Compound; Space group; Functional; Enthalpy of formation [eV atom⁻¹]
Na2WTcO6; C2/m; HSE; -1.95
Lu5Cr3O12 (lutetium chromium oxide); Pmc21; r2SCAN+U; -3.35
PbNdO2I; Cmcm; GGA-PBE; -2.03
CaPtF6 (calcium platinum fluoride); R-3; r2SCAN+U; -2.60
Ba2LuMoO6 (barium lutetium molybdenum oxide); Immm; r2SCAN+U; -3.10
CoNi2B3 (cobalt nickel boride); Cmcm; r²SCAN; -0.26
Sr2NiIrO6; P21/c; GGA-PBE; -1.64
FrFeMo2O8 (francium iron molybdenum oxide); Pnma; r2SCAN+U; -1.97